Simulation summary

Q: What does PBEsol give for IrMo2Rh in Pmmm?
A: The vt (polycrystal) is 3.576 km s⁻¹ and the Debye temperature from elastic wave velocities is 486.3 K.